Formula	Case	Functional	Remark	Initial-state In 1s binding-energy shift (relative to its element's mean in the defect-free film) [eV]	Initial-state In 1s binding-energy shift (relative to the same atom without the defect) [eV]
amorphous mixed oxide of indium, gallium and zinc in the atomic proportions 1:4:1	In atom (bonded to 6 O; 3.66 Å from the defect) at an O vacancy holding one H (charge -1; as H on metal; the missing O was bonded to 2 Ga and 1 Zn; nearest metals Ga at 1.5 Å, Ga at 1.5 Å, Zn at 2.1 Å, Zn at 3.5 Å and Zn at 3.6 Å)	r²SCAN	not checked against measurements; a learned potential made the glass; metals trap two of the electrons, and in HSE06 such forms are almost never as stable as charge +1; without the cell's charged background, about 0.2 eV higher per unit of positive charge; with the core hole its sign may differ	-0.37	-0.05